AsCdNaO₄ (Pnma) by r2SCAN meta-GGA → field gradient Vzz (As) -3.01 ×10²¹ V/m², field gradient's asymmetry (As) 0.60, quadrupole coupling size (As) 22.6 MHz, highest NQR line (As) 12.0 MHz
AuRu₃Sc₄ (P4/mmm) by r2SCAN meta-GGA (remark: metallic, and in good metals electrons carry most of the heat) → bulk over shear modulus 2.43, longitudinal sound speed 5.18 km/s, transverse sound speed 2.67 km/s, mean sound speed 2.99 km/s, Debye temperature 346 K, minimum lattice thermal conductivity 0.89 W/(m K)
CrFeGa₂Rh₄ (P4/mmm) by r2SCAN meta-GGA → net moment 1.00 μB/atom
Cu₂SeTe₂Zr (C2/m) by r2SCAN meta-GGA → absorption of a small sphere in water (400 to 700 nm) 11 μm²/μm³, absorption of a small sphere in water (700 to 1350 nm) 2.7 μm²/μm³